Computed values

Compound & Space group & Case & Functional & Remark & CBM depth below vacuum [eV] & observed \\
\hline
trigonal Ga$_5$AlN$_6$(10$\bar{1}$0) slab & P31m & 14.4 Å thick & DFT-PBE & - & 3.96 & - \\
rhombohedral AlBN$_2$(11$\bar{2}$0) slab & R3m & 8.5 Å thick & DFT-PBEsol & - & 2.67 & - \\
CdZn2Se3 & Imm2 & (010) surface, 6.2 Å film & DFT-PBE & - & 4.06 & - \\
HfO2 & - & (100) film, about 10 Å thick & DFT-PBEsol & - & 3.09 & - \\
ferroelectric LiTaO3 & R3c & (11-20) surface, 5.1 Å film & DFT (LDA) & - & 2.73 & - \\
CdHgZn2S4 & P3m1 & (11-20) surface, 9.8 Å film & DFT (r2SCAN) & - & 4.04 & - \\
akimotoite (MgSiO3) & R-3 & (11-20) surface, 9.4 Å film & DFT (r2SCAN) & - & 2.58 & - \\
trigonal GaIn$_2$Sb$_3$(11$\bar{2}$0) slab & P3m1 & 6.8 Å thick & DFT (r2SCAN) & - & 4.48 & - \\
HfNBr & - & isolated sheet & DFT-PBEsol & - & 4.05 & - \\
hexagonal CdCaAsBr(11$\bar{2}$0) slab & P$\bar{6}$m2 & 9.6 Å thick & DFT-PBE & - & 2.99 & - \\
trigonal Zn$_2$AsI(11$\bar{2}$0) slab & P3m1 & 6.2 Å thick & DFT-PBEsol & - & 3.57 & - \\
half-Heusler NiTiSi(110) slab & - & 9.9 Å thick & DFT-PBE & - & 4.08 & - \\
corundum-type Ga$_2$O$_3$(0001) slab & - & 4.5 Å thick & DFT (LDA) & - & 4.35 & Ga2O3 (C2/m): electron affinity 4 eV (approximate) \\
trigonal SnSi$_2$CGe$_2$(11$\bar{2}$0) slab & P3m1 & 3.8 Å thick & HSEsol & - & 4.13 & - \\
In4Se3S & - & sheet & PBEsol+D3(BJ) & doubtful & 4.30 & - \\
chalcopyrite CdGeAs2 & I-42d & (110) surface, 4.2 Å film & DFT-PBE & - & 4.20 & - \\
cubic BAs(110) slab & - & 11.8 Å thick & DFT (r2SCAN) & - & 4.89 & - \\
tetragonal ordered Sn$_{0.5}$Si$_{0.5}$O$_2$(100) slab & P$\bar{4}$2$_1$m & 8.9 Å thick & PW91 & - & 5.69 & - \\
tetragonal ordered Mg$_{0.5}$Cd$_{0.5}$Te(110) slab & I$\bar{4}$2d & 6.9 Å thick & HSE06@PBE & - & 3.31 & - \\
diamond cubic Si(001) slab & - & slab thickness 6.8 Å, H-passivated & DFT-PBEsol & - & 3.68 & - \\
monoclinic TaInS$_2$Se$_2$(001) slab & P2$_1$/c & 6.3 Å thick & rev-vdW-DF2 & - & 4.98 & - \\
3C-SiC(110) slab & F$\bar{4}$3m & slab thickness 15.5 Å, H-passivated & HSE06@PBE & - & 3.04 & - \\
ZB InP(110) slab & - & 8.4 Å thick & DFT-PBE & - & 4.01 & electron affinity 4.38 eV (single crystal, (110) face, photoelectric threshold minus gap) \\
hexagonal TiSiC$_2$(10$\bar{1}$0) slab & P6$_3$mc & 5.6 Å thick & DFT (LDA) & - & 4.46 & - \\